Relaxed structures from a DFT study of these cases:
- tricarbonyl(trimethylenemethane)ruthenium adsorbed on Si0.5Ge0.5(100), with OH on each dimer's Si and H on its Ge, on alternate sides of the row
- the reaction O-H* + Ru(tmm)(CO)3 → O-Ru(CO)3(tmm·H)* (Ru(tmm)(CO)3 = tricarbonyl(trimethylenemethane)ruthenium) on Si0.5Ge0.5(100), with OH on each dimer's Si and H on its Ge, on alternate sides of the row
- the reaction Ge-H* + Ru(tmm)(CO)3 → Ge-Ru(CO)3(tmm·H)* (Ru(tmm)(CO)3 = tricarbonyl(trimethylenemethane)ruthenium) on Si0.5Ge0.5(100), with OH on each dimer's Si and H on its Ge, on alternate sides of the row
- the reaction Ru(tmm)(CO)3 → Ru(tmm)(CO)2* + CO (Ru(tmm)(CO)3 = tricarbonyl(trimethylenemethane)ruthenium) on Si0.5Ge0.5(100), with OH on each dimer's Si and H on its Ge, on alternate sides of the row

They can include metastable forms and reference structures, such as a clean host or a free molecule. Learned potentials proposed many of the starting structures, and made any amorphous part.

A slab (C7Ge28H30O7RuSi28), relaxed in r2SCAN+rVV10 with the first 32 atoms held:
101
Lattice="11.0667 0 0 0 11.0667 0 0 0 32.5" pbc="T T F"
H 3.598 0.842 6.015
H 9.121 0.841 6.005
H 4.704 1.916 6.021
H 10.257 1.954 6.036
H 0.807 3.582 6.037
H 6.372 3.599 6.016
H 1.93 4.685 6.029
H 7.483 4.721 6.046
H 9.133 6.326 6.044
H 3.584 6.371 6
H 4.724 7.488 6.036
H 10.237 7.505 6.044
H 0.831 9.102 6.049
H 6.342 9.119 6.042
H 1.928 10.234 6.016
H 7.467 10.225 6.018
Ge 2.767 0 6.959
Ge 8.3 0 6.959
Si 0 2.767 6.959
Ge 5.533 2.767 6.959
Ge 2.767 5.533 6.959
Si 8.3 5.533 6.959
Si 0 8.3 6.959
Si 5.533 8.3 6.959
Si 1.383 1.383 8.343
Ge 6.917 1.383 8.343
Si 4.15 4.15 8.343
Ge 9.683 4.15 8.343
Si 1.383 6.917 8.343
Si 6.917 6.917 8.343
Ge 4.15 9.683 8.343
Ge 9.683 9.683 8.343
Si 2.721 2.809 9.676
Si 0.054 5.508 9.704
Ge 5.536 5.53 9.724
Ge 2.751 8.278 9.738
Si 8.26 8.301 9.685
Si 5.542 11.054 9.716
Ge 0.002 0.043 9.765
Ge 8.334 2.742 9.783
Ge 4.108 1.392 10.997
Ge 9.667 6.896 10.981
Si 1.368 4.123 11.144
Si 6.941 4.16 11.066
Si 1.4 9.695 11.065
Si 9.726 1.414 11.222
Ge 4.145 6.909 11.213
Ge 6.905 9.67 11.152
Ge 5.529 2.788 12.378
Si 8.296 5.536 12.363
Ge 11.059 8.305 12.368
Si 2.758 11.062 12.375
Ge 8.344 0.006 12.597
Si 0.038 2.77 12.601
Ge 2.719 5.487 12.63
Si 5.527 8.302 12.601
Si 6.969 6.849 13.799
Si 4.091 9.756 13.821
Si 1.44 1.278 13.863
Ge 6.834 1.42 13.914
Ge 9.668 4.27 13.892
Si 9.771 9.629 13.868
Ge 4.231 4.098 13.982
Ge 1.257 6.95 13.965
Si 5.015 0.42 15.103
Ge 3.284 2.159 15.136
Ge 7.788 3.309 15.122
Si 6.119 5.078 15.122
Ge 8.733 7.849 15.059
Ge 2.284 8.847 15.095
Si 0.517 10.522 15.088
Si 10.453 6.126 15.252
H 8.253 8.275 16.455
O 10.863 2.424 16.623
H 2.897 2.475 16.6
H 8.116 2.983 16.596
H 2.668 8.567 16.559
O 5.388 10.935 16.628
O 5.973 5.47 16.733
O 0.195 10.719 16.709
O 3.148 5.774 16.787
O 10.599 5.924 16.838
H 10.569 0.284 16.916
H 5.381 6.2 16.93
H 5.789 0.513 17.217
C 0.154 3.321 17.228
C 2.204 5.407 17.309
Ru 0.623 4.867 18.236
H 8.608 6.588 18.334
H 9.831 7.871 18.372
C 9.34 7.097 18.958
H 8.98 4.487 19.39
C 1.614 3.882 19.483
H 0.854 7.567 19.467
C 10.319 6.148 19.567
C 9.965 4.79 19.725
C 0.587 6.561 19.769
H 8.811 7.576 19.79
O 2.232 3.263 20.223
H 10.383 4.2 20.531
H 1.18 6.144 20.573

A slab (Ge28H24O4Si28), relaxed in r2SCAN+rVV10 with the first 32 atoms held:
84
Lattice="11.0667 0 0 0 11.0667 0 0 0 32.5" pbc="T T F"
H 3.598 0.842 6.015
H 9.121 0.841 6.006
H 4.704 1.916 6.021
H 10.257 1.954 6.036
H 0.807 3.582 6.037
H 6.372 3.599 6.017
H 1.93 4.685 6.029
H 7.483 4.721 6.046
H 9.133 6.326 6.044
H 3.584 6.371 6
H 4.724 7.488 6.036
H 10.237 7.505 6.044
H 0.831 9.102 6.049
H 6.342 9.119 6.042
H 1.928 10.234 6.017
H 7.467 10.225 6.018
Ge 2.767 0 6.959
Ge 8.3 0 6.959
Si 0 2.767 6.959
Ge 5.533 2.767 6.959
Ge 2.767 5.533 6.959
Si 8.3 5.533 6.959
Si 0 8.3 6.959
Si 5.533 8.3 6.959
Si 1.383 1.383 8.343
Ge 6.917 1.383 8.343
Si 4.15 4.15 8.343
Ge 9.683 4.15 8.343
Si 1.383 6.917 8.343
Si 6.917 6.917 8.343
Ge 4.15 9.683 8.343
Ge 9.683 9.683 8.343
Si 2.723 2.808 9.675
Si 0.048 5.516 9.703
Ge 5.538 5.528 9.72
Ge 2.755 8.275 9.742
Si 8.257 8.305 9.688
Si 5.546 11.051 9.715
Ge 0 0.042 9.761
Ge 8.334 2.738 9.787
Ge 4.116 1.39 10.99
Ge 9.663 6.904 10.989
Si 1.366 4.131 11.132
Si 6.936 4.157 11.064
Si 1.398 9.698 11.059
Si 9.716 1.395 11.226
Ge 4.167 6.915 11.215
Ge 6.904 9.671 11.165
Ge 5.535 2.776 12.38
Si 8.283 5.54 12.36
Ge 11.051 8.328 12.374
Si 2.765 11.059 12.359
Si 0.037 2.763 12.571
Ge 2.734 5.49 12.609
Si 5.538 8.305 12.629
Ge 8.339 11.06 12.634
Si 1.45 1.293 13.822
Si 6.986 6.842 13.835
Si 4.089 9.772 13.828
Ge 6.836 1.433 13.944
Ge 9.636 4.227 13.85
Ge 1.293 6.976 13.925
Si 9.772 9.617 13.924
Ge 4.214 4.078 13.96
Si 5.007 0.448 15.119
Ge 3.254 2.17 15.146
Si 6.045 5.092 15.121
Si 10.534 6.027 15.136
Ge 8.803 7.773 15.112
Ge 2.268 8.877 15.109
Si 0.514 10.591 15.091
Ge 7.771 3.333 15.16
H 8.374 8.127 16.55
O 5.497 0.006 16.642
H 2.828 2.509 16.583
H 8.187 2.99 16.602
O 5.568 5.546 16.644
H 2.665 8.548 16.563
O 10.878 5.481 16.663
O 0.235 10.957 16.687
H 10.705 0.62 16.873
H 6.194 6.072 17.149
H 0.352 6.05 17.218
H 4.84 10.644 17.197

A slab (C6Ge28H30O6RuSi28), relaxed in r2SCAN+rVV10 with the first 32 atoms held:
99
Lattice="11.0667 0 0 0 11.0667 0 0 0 32.5" pbc="T T F"
H 3.598 0.842 6.015
H 9.121 0.841 6.006
H 4.704 1.916 6.021
H 10.257 1.954 6.036
H 0.807 3.582 6.037
H 6.372 3.599 6.017
H 1.93 4.685 6.029
H 7.483 4.721 6.046
H 9.133 6.326 6.044
H 3.584 6.371 6
H 4.724 7.488 6.036
H 10.237 7.505 6.044
H 0.831 9.102 6.049
H 6.342 9.119 6.042
H 1.928 10.234 6.017
H 7.467 10.225 6.018
Ge 2.767 0 6.959
Ge 8.3 0 6.959
Si 0 2.767 6.959
Ge 5.533 2.767 6.959
Ge 2.767 5.533 6.959
Si 8.3 5.533 6.959
Si 0 8.3 6.959
Si 5.533 8.3 6.959
Si 1.383 1.383 8.343
Ge 6.917 1.383 8.343
Si 4.15 4.15 8.343
Ge 9.683 4.15 8.343
Si 1.383 6.917 8.343
Si 6.917 6.917 8.343
Ge 4.15 9.683 8.343
Ge 9.683 9.683 8.343
Si 2.723 2.81 9.675
Si 0.048 5.517 9.703
Ge 5.535 5.531 9.721
Ge 2.755 8.274 9.743
Si 8.256 8.305 9.689
Si 5.547 11.05 9.713
Ge 0.003 0.039 9.762
Ge 8.333 2.738 9.786
Ge 4.119 1.392 10.984
Ge 9.662 6.903 10.99
Si 1.37 4.138 11.134
Si 6.933 4.158 11.06
Si 1.4 9.695 11.063
Si 9.719 1.394 11.223
Ge 4.163 6.913 11.221
Ge 6.901 9.668 11.166
Ge 5.532 2.78 12.376
Si 8.281 5.537 12.356
Ge 11.057 8.317 12.379
Si 2.78 11.054 12.354
Si 0.039 2.768 12.564
Ge 2.731 5.494 12.626
Si 5.531 8.306 12.634
Ge 8.335 11.064 12.626
Si 1.47 1.304 13.803
Ge 9.636 4.226 13.845
Si 6.977 6.834 13.829
Si 4.092 9.779 13.842
Ge 6.832 1.435 13.931
Si 9.761 9.611 13.912
Ge 4.214 4.071 13.969
Ge 1.285 6.977 13.956
Si 0.513 10.604 15.038
Si 5.031 0.444 15.141
Si 6.048 5.084 15.129
Ge 8.788 7.77 15.104
Ge 2.274 8.881 15.131
Ge 3.263 2.157 15.165
Ge 7.777 3.323 15.156
Si 10.515 6.017 15.156
H 8.341 8.126 16.536
O 5.587 0.021 16.629
O 0.093 0.083 16.592
H 10.544 0.823 16.614
H 2.807 2.5 16.593
H 8.202 2.969 16.594
O 5.563 5.532 16.646
H 2.695 8.538 16.564
O 10.803 5.439 16.676
H 6.191 6.019 17.187
H 4.951 10.861 17.322
H 10.99 6.076 17.375
H 10.783 8.21 17.381
H 9 9.694 18.234
C 0.263 8.353 18.31
H 1.129 7.724 18.481
C 2.48 10.565 18.601
Ru 0.62 10.532 18.694
O 3.639 10.531 18.655
C 9.587 9.828 19.136
C 10.634 8.91 19.427
C 0.485 1.17 19.491
H 9.104 10.348 19.953
O 0.404 2.163 20.064
C 0.449 9.347 20.486
H 1.32 8.744 20.712
H 0.016 9.868 21.331

A slab (C6Ge28H30O6RuSi28), relaxed in r2SCAN+rVV10 with the first 32 atoms held:
99
Lattice="11.0667 0 0 0 11.0667 0 0 0 32.5" pbc="T T F"
H 3.598 0.842 6.015
H 9.121 0.841 6.006
H 4.704 1.916 6.021
H 10.257 1.954 6.036
H 0.807 3.582 6.037
H 6.372 3.599 6.017
H 1.93 4.685 6.029
H 7.483 4.721 6.046
H 9.133 6.326 6.044
H 3.584 6.371 6
H 4.724 7.488 6.036
H 10.237 7.505 6.044
H 0.831 9.102 6.049
H 6.342 9.119 6.042
H 1.928 10.234 6.017
H 7.467 10.225 6.018
Ge 2.767 0 6.959
Ge 8.3 0 6.959
Si 0 2.767 6.959
Ge 5.533 2.767 6.959
Ge 2.767 5.533 6.959
Si 8.3 5.533 6.959
Si 0 8.3 6.959
Si 5.533 8.3 6.959
Si 1.383 1.383 8.343
Ge 6.917 1.383 8.343
Si 4.15 4.15 8.343
Ge 9.683 4.15 8.343
Si 1.383 6.917 8.343
Si 6.917 6.917 8.343
Ge 4.15 9.683 8.343
Ge 9.683 9.683 8.343
Si 2.722 2.809 9.679
Si 0.05 5.509 9.699
Ge 5.537 5.532 9.723
Ge 2.758 8.276 9.741
Si 8.254 8.304 9.689
Si 5.538 11.053 9.714
Ge 0.004 0.041 9.762
Ge 8.335 2.742 9.784
Ge 4.109 1.387 10.998
Ge 9.658 6.887 10.978
Si 1.367 4.134 11.139
Si 6.94 4.163 11.062
Si 1.407 9.699 11.063
Si 9.726 1.406 11.22
Ge 4.161 6.915 11.222
Ge 6.888 9.666 11.159
Ge 0.007 8.287 12.346
Ge 5.539 2.78 12.367
Si 8.285 5.538 12.371
Si 2.765 11.057 12.385
Ge 8.328 0.005 12.592
Si 0.038 2.774 12.586
Ge 2.729 5.494 12.625
Si 5.523 8.307 12.641
Si 6.975 6.843 13.839
Si 9.758 9.595 13.823
Si 1.457 1.311 13.85
Ge 6.843 1.437 13.92
Ge 9.647 4.243 13.877
Si 4.084 9.775 13.866
Ge 4.225 4.075 13.954
Ge 1.285 6.973 13.963
Si 0.464 10.573 15.004
Si 5.048 0.446 15.135
Si 6.051 5.081 15.13
Ge 8.786 7.809 15.09
Ge 2.25 8.887 15.147
Ge 3.289 2.167 15.164
Ge 7.78 3.322 15.159
Si 10.5 6.073 15.186
H 8.372 8.222 16.516
H 9.933 11.027 16.545
O 10.894 10.962 16.532
O 5.615 0.034 16.626
H 2.889 2.545 16.595
H 8.188 2.961 16.601
O 5.558 5.515 16.649
H 2.608 8.572 16.608
O 10.71 5.795 16.791
H 0.102 5.011 17.116
H 6.19 5.979 17.204
H 4.966 10.976 17.332
O 0.678 3.483 18.185
C 0.62 2.33 18.272
C 2.363 0.158 18.455
O 3.5 11.017 18.541
Ru 0.527 0.484 18.564
H 8.807 10.894 18.742
H 10.406 8.974 18.799
C 9.5 0.376 19.375
C 11.03 9.559 19.467
H 9.126 1.303 19.789
H 0.782 9.033 19.941
C 10.489 10.712 20.1
C 0.418 0.49 20.719
H 0.099 1.432 21.149
H 1.259 0.017 21.212

A slab (Ge28H24O4Si28), relaxed in r2SCAN+rVV10 with the first 32 atoms held:
84
Lattice="11.0667 0 0 0 11.0667 0 0 0 32.5" pbc="T T F"
H 3.598 0.842 6.015
H 9.121 0.841 6.005
H 4.704 1.916 6.021
H 10.257 1.954 6.036
H 0.807 3.582 6.037
H 6.372 3.599 6.017
H 1.93 4.685 6.029
H 7.483 4.721 6.046
H 9.133 6.326 6.044
H 3.584 6.371 6
H 4.724 7.489 6.036
H 10.237 7.505 6.044
H 0.831 9.102 6.049
H 6.342 9.119 6.042
H 1.928 10.234 6.017
H 7.467 10.225 6.018
Ge 2.767 0 6.959
Ge 8.3 0 6.959
Si 0 2.767 6.959
Ge 5.533 2.767 6.959
Ge 2.767 5.533 6.959
Si 8.3 5.533 6.959
Si 0 8.3 6.959
Si 5.533 8.3 6.959
Si 1.383 1.383 8.343
Ge 6.917 1.383 8.343
Si 4.15 4.15 8.343
Ge 9.683 4.15 8.343
Si 1.383 6.917 8.343
Si 6.917 6.917 8.343
Ge 4.15 9.683 8.343
Ge 9.683 9.683 8.343
Si 2.723 2.809 9.675
Si 0.047 5.517 9.703
Ge 5.538 5.529 9.721
Ge 2.755 8.275 9.742
Si 8.256 8.305 9.688
Si 5.546 11.051 9.714
Ge 0.002 0.041 9.761
Ge 8.334 2.738 9.787
Ge 4.115 1.388 10.989
Ge 9.661 6.904 10.99
Si 1.365 4.132 11.13
Si 6.936 4.158 11.064
Si 1.398 9.696 11.06
Si 9.718 1.395 11.225
Ge 4.167 6.915 11.216
Ge 6.904 9.671 11.165
Ge 5.531 2.778 12.376
Si 8.284 5.538 12.363
Ge 11.049 8.326 12.374
Si 2.772 11.052 12.36
Si 0.037 2.765 12.57
Ge 2.728 5.494 12.609
Si 5.539 8.305 12.631
Ge 8.339 11.062 12.631
Si 1.453 1.29 13.812
Si 6.985 6.841 13.836
Si 4.083 9.758 13.838
Ge 6.83 1.431 13.936
Ge 9.637 4.224 13.855
Ge 1.291 6.981 13.929
Si 9.765 9.613 13.92
Ge 4.211 4.083 13.956
Si 5.001 0.431 15.115
Ge 3.261 2.166 15.135
Si 6.042 5.091 15.121
Si 10.534 6.027 15.137
Ge 8.801 7.771 15.114
Ge 2.255 8.883 15.12
Si 0.489 10.607 15.079
Ge 7.766 3.33 15.155
H 2.827 2.493 16.578
H 8.172 2.981 16.6
O 5.564 5.537 16.646
H 8.373 8.125 16.551
H 2.654 8.534 16.566
O 5.363 10.945 16.638
O 0.018 11.055 16.607
O 10.878 5.488 16.667
H 0.589 0.613 17.064
H 6.148 6.132 17.124
H 5.913 0.448 17.183
H 0.303 6.085 17.237

A slab (C7Ge28H30O7RuSi28), relaxed in r2SCAN+rVV10 with the first 32 atoms held:
101
Lattice="11.0667 0 0 0 11.0667 0 0 0 32.5" pbc="T T F"
H 3.598 0.842 6.015
H 9.121 0.841 6.005
H 4.704 1.916 6.021
H 10.257 1.954 6.036
H 0.807 3.582 6.037
H 6.372 3.599 6.016
H 1.93 4.685 6.029
H 7.483 4.721 6.046
H 9.133 6.326 6.044
H 3.584 6.371 6
H 4.724 7.489 6.036
H 10.237 7.505 6.044
H 0.831 9.102 6.049
H 6.342 9.119 6.042
H 1.928 10.234 6.016
H 7.467 10.225 6.018
Ge 2.767 0 6.959
Ge 8.3 0 6.959
Si 0 2.767 6.959
Ge 5.533 2.767 6.959
Ge 2.767 5.533 6.959
Si 8.3 5.533 6.959
Si 0 8.3 6.959
Si 5.533 8.3 6.959
Si 1.383 1.383 8.343
Ge 6.917 1.383 8.343
Si 4.15 4.15 8.343
Ge 9.683 4.15 8.343
Si 1.383 6.917 8.343
Si 6.917 6.917 8.343
Ge 4.15 9.683 8.343
Ge 9.683 9.683 8.343
Si 2.723 2.81 9.674
Si 0.048 5.517 9.702
Ge 5.535 5.53 9.719
Ge 2.755 8.275 9.742
Si 8.258 8.306 9.688
Si 5.546 11.052 9.715
Ge 0.003 0.039 9.761
Ge 8.334 2.738 9.787
Ge 4.116 1.391 10.989
Ge 9.665 6.906 10.989
Si 1.365 4.133 11.131
Si 6.933 4.16 11.06
Si 1.399 9.694 11.064
Si 9.718 1.393 11.223
Ge 4.165 6.915 11.218
Ge 6.905 9.671 11.164
Ge 5.534 2.778 12.378
Si 8.278 5.544 12.352
Ge 11.053 8.322 12.383
Si 2.769 11.059 12.36
Si 0.034 2.767 12.567
Ge 2.729 5.491 12.614
Si 5.54 8.304 12.63
Ge 8.343 11.058 12.629
Si 1.454 1.302 13.816
Ge 9.63 4.231 13.837
Si 6.995 6.851 13.835
Si 4.087 9.764 13.829
Ge 6.838 1.431 13.933
Ge 1.291 6.971 13.946
Si 9.772 9.615 13.923
Ge 4.221 4.089 13.962
Si 5.011 0.429 15.11
Ge 3.27 2.163 15.136
Si 6.067 5.105 15.117
Si 10.518 6.021 15.142
Ge 8.801 7.779 15.124
Ge 2.253 8.896 15.107
Si 0.496 10.628 15.082
Ge 7.773 3.331 15.152
O 0.159 0.13 16.6
H 2.848 2.476 16.585
H 8.183 2.989 16.597
O 5.732 5.678 16.636
H 8.369 8.141 16.554
H 2.662 8.578 16.559
O 5.38 10.943 16.633
O 10.819 5.448 16.662
H 2.78 6.225 16.986
H 5.979 0.421 17.15
H 5.052 5.221 17.14
H 0.485 5.82 17.169
H 10.973 10.537 17.252
H 2.413 4.531 17.613
C 2.697 5.554 17.835
O 0.066 8.684 18.286
H 3.821 7.894 18.46
C 0.664 7.84 18.782
C 3.519 5.812 18.984
C 3.733 7.192 19.279
Ru 1.642 6.435 19.623
C 0.185 5.184 19.76
H 2.984 3.935 19.929
O 10.417 4.415 19.871
C 3.268 4.965 20.106
H 4.25 7.453 20.194
H 3.776 5.17 21.04
C 1.462 7.129 21.395
O 1.4 7.545 22.457
